Calculated properties

| formula | space group | case | method | remark | result |
|---|---|---|---|---|---|
| non-crystalline InGaZnO4 | - | O vacancy (charge +1; the missing O was bonded to 1 In, 1 Ga and 1 Zn; nearest metals Zn at 1.9 Å, Ga at 2.0 Å, In at 2.6 Å, Ga at 2.6 Å and In at 2.9 Å) | HSE06 on r2SCAN geometries | not checked against measurements; a learned potential made the glass; it may ionize in a larger cell; this form is never the stable one in HSE06 | rms EPR linewidth ΔB_rms (whole pattern, In, Ga and H hyperfine structure) 87.3 mT; root-mean-square width of the entire electron spin resonance spectrum arising from indium, gallium and hydrogen hyperfine interactions (neglecting the nucleus that broadens it most) 20.1 mT; spin-density participation ratio normalised to a cell of about 170 atoms 0.034 |
| corundum (aluminum(III) oxide) | - | complex of nitrogen replacing oxygen and nitrogen replacing oxygen (N_O–N_O), C1-symmetric defect with net charge +2 | PBEsol at r2SCAN's lattice | - | N-N bond distance at the defect site 1.297 Å |
| fcc Cu bicrystal with an asymmetric 52.2° Σ75 boundary (3 -4 0)∥(2 -11 10) and interstitial C at the boundary | - | MLIP stability rank 64/70 (rank 1 most stable), solute coverage 1.04 atoms/nm² | DFT-r2SCAN | may depend on the cell's size | d_min(C-Cu) 1.93 Å; Q_Bader of solute C -0.97 e; Voronoi volume of the C solute 8.0 Å^3 |
| the gas-phase insertion SiH2I2 + SiCl2 → SiHCl2SiHI2 | - | - | r2SCAN-D4//ωB97X-D3(BJ) | the same calculation in ωB97M-V missed its lab check on activation energies | activation enthalpy at 298 K relative to the separated reactants on the singlet surface 35.6 kJ/mol |
| Si(100)-(2×1):H with one H per dimer atom | - | B2H6 adsorbed, in-plane cell area 1.18 nm², pressure of the gas 10 Pa | transition-state theory on optB88-vdW//r2SCAN+rVV10 | not checked against measurements | common logarithm of the fraction of sites occupied by the intact molecule at equilibrium at 250 °C, disregarding reactions -8.2 |
| tin triphosphide | R-3m, #166 | r2SCAN-optimized geometry | PBEsol + Boltzmann transport with a constant mean free path | not checked against measurements | relative resistivity change in a transverse magnetic field (orbital effect, averaged over three axes, B times mean free path of 100 T nm) 0.61 %; relative resistivity change in a transverse magnetic field (orbital effect, averaged over three axes, B times mean free path of 1000 T nm) 24 %; ordinary (orbital) longitudinal magnetoresistance averaged over three axes at a field–mean-free-path product of 100 T nm 0.34 %; ordinary (orbital) longitudinal magnetoresistance averaged over three axes at a field–mean-free-path product of 1000 T nm 15 % |
| clean α-MoO3(010) | - | ligand transfer O* + NbF5 → O-NbF4* + F*, which hands F to a top Mo atom (originally bonded to 6 O), simulation cell with a 1.29 nm² cross-section parallel to the surface | r2SCAN+rVV10 | the slab may be too thin | difference in zero-point energy between the transition state and the adsorbed state (TS minus adsorbed) 0.01 eV; ZPE correction to the transition-state energy (vs. separated reactants) 0.03 eV; ZPVE correction to the adsorption energy before reaction 0.03 eV; zero-point contribution to the reaction energy, referenced to the separated reactants and taken to the product 0.03 eV |
| reaction Ru(C6H6)(chd)* → Ru(chd)* + C6H6* on Ru(0001) precovered with 7.5 NH per nm² | - | 1.59 nm² cell, chd: 1,3-cyclohexadiene | harmonic transition-state theory on rev-vdW-DF2 | this method missed its lab check on clean surfaces' barriers; the path may rise further; only an estimate, as no saddle converged; may be too fast, as any rise to the separated fragments isn't counted | decadic logarithm of the forward rate coefficient in s⁻¹ at 200 °C -3.1; decadic logarithm of the forward rate coefficient in s⁻¹ at 300 °C -0.4; decadic logarithm of the forward rate coefficient in s⁻¹ at 400 °C 1.5; log10 of the reactive uptake coefficient at 300 °C, excluding site blocking by the layer -11.1 |
| 2H-tungsten(IV) selenide | P63/mmc, #194 | platinum replacing tungsten (Pt_W) | G0W0 from r2SCAN + r2SCAN+rVV10 relaxation energies | spin-orbit coupling matters here, and is left out; not converged with the cell's size; less sure for a partly filled d or f shell; not checked against measurements | (+1/0) donor level above the valence band 0.28 eV |
| clean Si(001)-(2×1) apart from the reaction site | - | reaction Cl* + H* → HCl(g) (recombinative desorption) at neighbouring atoms of two dimers in one row (Ge-Cl and Ge-H), cell cross-section 2.36 nm² parallel to the surface | rev-vdW-DF2//r2SCAN+rVV10 | r2SCAN+rVV10 missed its lab check on barriers; a state with two lone dangling bonds may have a lower, spin-polarized form | Ea 1.01 eV; reverse activation energy from the adsorbed products 0.01 eV; energetic span δE, max(Ej − Ei) with state j after state i, desorption included 1.36 eV |
| Si2N2O | Cmc21 | vacancy of Si, charge +1, spin 1/2, about C1 symmetry, nucleus: O with 1 Si at 1.64 Å, with the most spin | r2SCAN on HSE06 geometries | the state is in doubt; in a test radical the isotropic part was over 25% off the all-electron value | Fermi contact hyperfine coupling a_iso of ¹⁷O -78.0 MHz; A_dip(¹⁷O) (A∥ = A_iso + 2A_dip) -111 MHz |
| TiO2 with a rutile-type crystal structure | - | (111) film at -3% biaxial strain, space group Cm, the ideal rutile cell's axes a ≤ b | DFT-PBEsol | the same calculation in PBEsol on the r2SCAN+rVV10 structure missed its lab check | optical dielectric constant along the a axis 7.39; bb component of the electronic dielectric tensor 7.39; ε∞ along c 8.51 |
| titanium disilicide | Fddd, #70 | C54-type structure, setting with b < a < c, [010] tensile loading, remaining stresses relaxed to zero | DFT-r2SCAN | - | stiffness of the softest long-wavelength acoustic mode at a tensile strain of 15% 33.2 GPa |
| fivefold site of GaF3(01-12) | - | reaction Ga(HCOO)* + F* + HCOOH(g) → Ga(HCOO)2* + HF(g) at a top Ga atom (originally bonded to 5 F), simulation cell with a 2.01 nm² cross-section parallel to the surface | r2SCAN+rVV10 | not checked against measurements; a state may be metastable | reaction energy of the ligand uptake step -0.38 eV |
| P in place of one Al atom in the top plane of the Al(111) surface | - | - | r2SCAN+rVV10 on rescaled rev-vdW-DF2 geometries | the same calculation in rev-vdW-DF2 missed its lab check on pure metals | substitutional impurity formation energy (μ_P set by gaseous PH3 minus 3/2 H2, μ_Al by bulk solid Al) 0.06 eV; impurity segregation energy, E(this site) − E(same site type 4.7 Å deep) -0.41 eV |
| boron nitride | F-43m, #216 | boron interstitial (B_i), ground-state configuration in each charge state | DFT-HSE06 | not checked against measurements | (+3/+1) transition level above the valence band 2.11 eV; dε(+3/+1)/dP, referenced to the VBM 9 meV/GPa; pressure coefficient of EC − ε(+3/+1) -6 meV/GPa |
| thermal atomic layer deposition of RhSi from Rh(CH2CHCH2)(CO)2 and then SiH4 on the silicon-terminated RhSi(011) surface (MnP structure, b < a < c) | - | doses: 10 Pa for 2 s then 100 Pa for 10 s, with 5 s purges | a mean-field microkinetic model on optB88-vdW//rev-vdW-DF2 (worse than guessing on published processes) | this model missed its lab check; growth from the precursor alone may be false; the model has no sink for the precursor's carbon, so any that stays limits growth; a dose's limit may be the assumed depth at some temperatures | lower bound of the atomic layer deposition temperature window, scanned over 50–400 °C 200 °C |
| polar Pca2₁ Hf0.5Zr0.5O2 containing Y on 6.25% of cation sites together with compensating O-site vacancies on 1.56% of O sites | - | biaxially strained (-3%) (111) film, single Hf15Zr15Y2O63 SQS, coherent polarization reversal by exchange of the polar and nonpolar spacer layers | DFT-PBEsol | not checked against measurements | polarization switching barrier 34.5 meV per formula unit; ΔE between final and initial polarization states, E_final − E_initial, with dopants kept on their original sites 21.3 meV per formula unit; Ps along c (ΔP/2) 53.7 μC cm⁻² |
| glassy Si4O5N2 | - | one CO2 molecule, transition-state structure in a ring of 8 Si, 4 N and 4 O atoms at the bottleneck of a single cell, with a closest contact of 2.29 Å (C–O), centered 1.93 Å from the nearest atom in the unperturbed amorphous network | r2SCAN+rVV10 | a learned potential made the glass; for the intact gas, which may also react with the glass | guest harm. vib. freq. (highest, glass fixed) 2400 cm^-1; 2nd highest harmonic frequency from the guest-only partial Hessian 1350 cm^-1; 3rd highest harmonic normal-mode frequency of the gas species with the glass network fixed 630 cm^-1; ω_harm of the guest (4th highest mode, fixed host) 560 cm^-1; ω_harm of the guest (5th highest mode, fixed host) 360 cm^-1; ω_harm of the guest (6th highest mode, fixed host) 310 cm^-1 |
| [Ga(H2PO4)(H2O)5]²⁺(aq) | - | octahedral, singlet, ligand bound by 1 phosphoryl O, protonated at phosphoryl O ×2; ligand, in any protonation state: phosphate | ωB97M-V/SMD//B3LYP-D4 with no outer waters | - | HOMO energy -11.264 eV; lowest virtual orbital energy εL (possibly a diffuse state) 0.167 eV; implicit solvation energy -1068.1 kJ/mol; μ about the COM 25.26 D |
| hydroxylated m-HfO2(-111), OH_t = 2.3 nm⁻² and OH_br = 2.3 nm⁻² (t = terminal, br = bridging) | - | reaction (O)2Hf(NEtMe)2* + H2O → (O)2Hf(NEtMe)(OH)* + HNEtMe (co-reactant's ligand exchange; following O-H* + Hf(NEtMe)4 → O-Hf(NEtMe)3* + HNEtMe and then O-H* + O-Hf(NEtMe)3* → (O)2Hf(NEtMe)2* + HNEtMe; the grafted Hf is bonded to three O of the surface), cell cross-section 1.31 nm² parallel to the surface | transition-state theory on r2SCAN+rVV10 | this method missed its lab check on barriers; the products lie above the transition state | log10 of the surface reaction rate constant in s⁻¹, starting from the adsorbed state, at 100 °C 3.9; log10 of the surface reaction rate constant in s⁻¹, starting from the adsorbed state, at 200 °C 5.8; log10 of the surface reaction rate constant in s⁻¹, starting from the adsorbed state, at 300 °C 7.1; log10 of the surface reaction rate constant in s⁻¹, starting from the adsorbed state, at 400 °C 8.0 |
| β-Si3N4(0001) with 6.0 Si-H and 6.0 NH per nm² | - | etch step (*N)2(*NH)SiH + HF(g) + H2O(g) → (*N)2(*NH)SiF + H2(g) + H2O(g) (HF replacing H, with H2O as the proton's relay), simulation cell with a 1.50 nm² cross-section parallel to the surface | r2SCAN+rVV10 | - | length of the newly formed Si-F bond in the product 1.60 Å |
| α-cristobalite SiO2(101) with 4.9 single silanols per nm² | - | C atom (in C6H19GaN3; bonded to 3 H and N; C-N 1.48 Å; one of 2 alike) of reacted Ga(NMe2)3 (turned into C6H19GaN3 (with H from the slab, on O)), coverage 0.61 per nm² | r2SCAN ΔSCF on r2SCAN+rVV10 geometries | its lab check passed, but had no case like this; other products may be lower | EB(C 1s) (adsorbate-free surface E_vac = 0, calibrated to one experimental line) 291.90 eV |
| pristine NiSi(010) in the Pnma setting with b as the smallest lattice parameter | - | surface Ni atom (bonded to 4 Si, and to N of the adsorbate; 0.2 Å above the adsorbate-free surface's top heavy atom) beside intact adsorbed NF3, θ = 0.89 nm⁻² | r2SCAN on r2SCAN+rVV10 geometries | the thin slab distorts; the surface is metastable, as it has a lower form; at best metastable, as a reacted form is lower | ground-state QTAIM charge of Ni -0.32 e; Bader charge on core-ionised Ni, counting the hole's positive charge 0.04 e |
| SiO2 film on the Si(110) substrate | - | Si atom (bonded to 4 O at 1.59 to 1.62 Å; 3.4 Å from the defect's centre; 2.4 Å into the amorphous SiO2 from the interface) at interstitial H (charge -1; 0.1 Å into the Si from the interface) in a stack | HSE06 ΔSCF | atoms' shifts narrowly missed their lab check; one small model of the interface; the frozen core made Si's shifts 12% too large in test molecules; includes this model's interface dipole | ΔBE(Si 2p) vs. the interior mean of defect-free Si 2.68 eV |
| indium mononitride | - | interstitial phosphorus (P_i) | HSE06 + a hydrogenic model with r2SCAN's band mass | an unsure finite-size correction; a lower state may be missing; the guest may have taken a host atom's site; this method missed its lab check | (+5/+4) transition level above the valence band 0.55 eV; (+5/+4) transition level below the conduction band 0.13 eV |
| the reaction CH3C(CH)OH* → CH3C(CH)O* + H* on Si-terminated CoSi2(111) | - | - | r2SCAN+rVV10//rev-vdW-DF2 | not checked against measurements | ΔE of reaction with adsorbates at infinite separation -0.91 eV |
| K on Ti's site in amorphous Ti42C17N41 | - | mean over sites | PBEsol on r2SCAN geometries | not checked against measurements; a learned potential made the glass; some hops differ from the host atom's; only 1 site gave a value; sites were chosen for an easy hop of the host's atom | vacancy-hop activation energy relative to Ti self-diffusion (migration barrier difference minus binding energy) -1.00 eV |
| N_O defect in a-In-Ga-O (In/Ga = 1/1) | - | O site, originally CN = 3 with r(O–Ga) = 1.84, 1.85 Å and r(O–In) = 2.18 Å, EC − EF = 0, w.r.t. ½N2 and ½O2 | DD-PBE0 | a learned potential made the glass; not checked against measurements, and a related check on crystals missed; one site in one model | formation energy in charge state +1 6.68 eV; formation energy in charge state -1 3.26 eV |
| polar dissociation of an isolated GeBrI2 molecule to GeI2⁺ and Br⁻ by electron impact | - | - | CCSD(T)//ωB97X-D3(BJ) | not checked against measurements | thermochemical threshold at 0 K 7.27 eV |
| isolated neutral O–Mg atom pair | - | pair energy minus the sum of the isolated-atom energies, lowest state found | scalar-relativistic LDA | not checked against measurements | interaction energy ΔE_int at 0.7 Å 85.83 eV; interaction energy ΔE_int at 0.8 Å 55.18 eV; interaction energy ΔE_int at 0.9 Å 36.47 eV; interaction energy ΔE_int at 1 Å 22.72 eV; interaction energy ΔE_int at 1.1 Å 12.54 eV; interaction energy ΔE_int at 1.2 Å 5.623 eV |
| wurtzite AlN co-doped with 12.5% Mg and 12.5% Hf on the cation sublattice, with the dopants filling adjacent basal planes one after another | - | Al36Mg6Hf6N48 periodic cell, no epitaxial constraint, relaxed lattice, free of domain walls | r2SCAN+rVV10 | - | clamped-ion piezoelectric stress constant e33 -0.54 C m⁻²; ion-relaxation contribution to e33 1.85 C m⁻²; frozen-ion elastic constant C33 420 GPa |